First-principles data

According to r2SCAN, the InLaPt (10-11) surface (P-62m, #189) has a surface energy of 1.12 J m⁻².